DFT results

N2O adsorbed on Ge(100)-(2×1), with one H on each dimer atom, coverage 0.78 per nm², intact; r²SCAN+rVV10; sum of the net atomic Bader charges over the adsorbate: -0.04 e; adsorption-induced change in vacuum level, ΔE<sub>vac</sub>: 0.05 eV
N_O in amorphous In-Ga-Zn-O (In:Ga:Zn = 5:1:3), at an O site originally bonded to Zn at 1.99 Å, In at 2.05 Å, In at 2.09 Å, Fermi level at the conduction band minimum, against ½N2 and ½O2; DD-PBE0 (remark: a learned potential made the glass; not checked against measurements, and a related check on crystals missed; a single hole may be bound too weakly; one site in one model); formation energy in charge state 0: 4.53 eV
splitting of Si(OSiH<sub>3</sub>)<sub>2</sub>(OH)–CH<sub>3</sub> (a cluster mimicking low-k organosilica) at the Si–C bond by HF<sub>2</sub>⁻ under aqueous conditions, 3 further explicit waters, etchant at 1 mol/L, associative path; PBE0-D3(BJ)/SMD//B3LYP-D4 (remark: this method missed its lab check); Δ‡G at 25 °C (greatest increase from the reactants or any preceding local minimum): 164.8 kJ/mol; log10 k (Eyring, per bond, k in s⁻¹, 25 °C, 1 M etchant): -16.1
dried amorphous SiO2, with strained, exposed Si and 1.4 free OH per nm², C atom (in C5H5Mg; bonded to H, 2 C and Mg; one of 5 alike) of reacted MgCp2 (split into C5H5Mg (on O) and C5H5 (on Si)), coverage 0.69 per nm²; r²SCAN ΔSCF on r²SCAN+rVV10 geometries (remark: its lab check passed, but had no case like this; one small patch, and a learned potential made the glass; the surface is metastable, as it has a lower form; other products may be lower); BE(C 1s) relative to E<sub>vac</sub> of the surface prior to adsorption (single-line experimental calibration): 290.25 eV
atomistic model 2 of SiO<sub>2</sub> on the (001) surface of silicon, O atom (bonded to 2 Si at 1.59 Å with an angle of 163°; 3.6 Å from the defect's centre; 3.9 Å into the amorphous SiO2 from the interface) at an O vacancy (charge 0; 2.5 Å into the amorphous SiO2 from the interface) in a stack; r²SCAN ΔSCF on HSE06 geometries (remark: atoms' shifts narrowly missed their lab check; one small model of the interface); ΔE<sub>B</sub>(O 1s) referenced to the average line position inside the a-SiO<sub>2</sub> layer without the defect: -0.20 eV
the gas-phase dissociative ionization e⁻ + GaMe2(OH) → GaMe(OH)⁺ + CH3 + 2 e⁻; B2GP-PLYP-D3(BJ)//ωB97X-D3(BJ) (remark: not checked against measurements); 0 K thermochemical threshold energy: 9.81 eV
gas-phase ion-pair process e⁻ + Ta(SiCl<sub>3</sub>)Cl<sub>4</sub> → TaCl<sub>4</sub>⁺ + SiCl<sub>3</sub>⁻ + e⁻; r²SCAN-D4//ωB97X-D3(BJ) (remark: not checked against measurements); 0 K thermochemical threshold energy: 6.19 eV
Cu2O (space group Pn-3m), interstitial H, with the pure elements as reservoirs; DFT-HSE06 (remark: not checked against measurements); formation energy ΔE<sub>f</sub> with the Fermi level at the center of the bandgap: 1.36 eV; q minimizing the formation energy E<sub>f</sub>(q) at E<sub>F</sub> = E<sub>g</sub>/2 above the VBM: 0.00 e; charge-state +1 formation energy (E<sub>F</sub> at the VB maximum): 0.98 eV; charge-state 0 formation energy (E<sub>F</sub> at the VB maximum): 1.36 eV; charge-state -1 formation energy (E<sub>F</sub> at the VB maximum): 2.95 eV